DFT results

Compound	Space group	Functional	Remark	Mean electron mass [m_e]
AgBTe2	I-42d	OFR2	doubtful	0.20
Pb₂Sn₂Se₂STe	Cm, no. 8	r²SCAN	doubtful	0.19
B₅N₂PAs₂	Cm, no. 8	HISS+SOC	-	0.45
ScGaAl2N4	Pm	LDA	-	0.29
AgRbBi₂S₄	C2, no. 5	AM05	-	0.33
Au₂CdZn₃AlGaS₈	P1, no. 1	PBEsol	-	0.15
magnesium hexafluorostannate	P312, no. 149	PBEsol	-	0.61
half-Heusler TaCoSn	-	TASK	-	1.15
GeAl₂O₄	Ama2, no. 40	r²SCAN	-	0.97
Na2LiAu3C6	R32	HISS	-	0.32
CaZn₂Al₂Se₆	P1, no. 1	r²SCAN	-	0.25
LaY₂Tl₃S₃TeSe₂	Cm, no. 8	HSE06	doubtful	1.37
SbInSe₃	P2₁/m, no. 11	PBEsol	-	0.17
SnGe₇Si₄	P3m1, no. 156	HSE06	doubtful: the gap is so narrow that the bands may be inverted	0.09
HgHfCl6	R-3	LDA	-	0.76
Ba₂SF₂	P-3m1, no. 164	vdW-DF-C09	-	0.69